Formula	Symmetry	System	Theory	Remark	Result
HgZnSbI	P3m1	-	PBE+D3(BJ)	-	enthalpy of formation -0.2 eV per atom
ZrZn3	Pm-3m	-	r2SCAN meta-GGA	-	mean atomic volume 16 Å^3/atom
Co2NiB	Pnma	+2.25% biaxial strain in the (001) plane	optB88-vdW	-	DOS near EF (about ±0.4 eV) 1.046 states/eV per atom; degree of spin polarisation around EF -50.70 %; largest atomic spin magnetic moment 1.103 Bohr magnetons
PdPt3Ge2Si2	Pm	+1.6% uniaxial strain along [100], other dimensions held	r2SCAN meta-GGA	-	average nearest-neighbour interatomic distance 2.440 angstrom; shortest Pd nearest-neighbour distance 2.481 angstrom; maximum distance from Pd to its first-shell neighbors 2.965 angstrom
Ti2LaNaO6	Pmm2	at 5 GPa	DFT (PBE)	doubtful	electron band mass 0.56 m_e
ZrAl2BaO6	R32	-	DFT (PBE)	-	enthalpy of formation -2.8 eV per atom
GaB2N2P	P3m1	at 8 GPa	HSE06@PBE	-	calculated band gap 1.5 eV
RuCo3GeSi3	R3	-1.5% biaxial strain in the (0001) plane	DFT (PBEsol)	-	ε⊥ (normal to the (0001) plane) 1.270 %